Simulation summary

Formula; Space group; Functional; Formation energy [eV atom⁻¹]
Cu₃Ba₂KP₃; P6̄m2, No. 187; r2SCAN+rVV10; -0.71